First-principles data

We ran DFT (PBE) on Pb₂MgSe₂Te (P-3m1, #164) (+1.6% [0001] uniaxial strain) and found that its hole conductivity effective mass (directional harmonic mean) is 0.229 m_e, its strain energy per atom is 1.134 meV per atom and its uniaxial tensile stress (negative in compression) is 0.847 GPa.